DFT results

Within ωB97M-V//ωB97X-D3(BJ), dissociative electron capture by gaseous NF2Cl to give NF2⁻ and atomic chlorine (remark: not checked against measurements) is found to have a thermochemical threshold Eth(0 K) of 0.41 eV.
Within r2SCAN+rVV10//rev-vdW-DF2, SiH3SiH2 dissociation into SiH3 and SiH2 on the Si-terminated (011) surface of PtSi (lattice axes b < a < c) (remark: the same calculation in rev-vdW-DF2 missed its lab check) is found to have an activation energy (Ea) relative to the adsorbed reactant state of 0.79 eV.